* hcp metallic silver, biaxial ε_∥ = -1%, (112̄0) plane: WC calculated band gap 0.00 eV; vs expt.: unstrained Ag (phase not stated): band gap = 0 eV (a metal, no gap)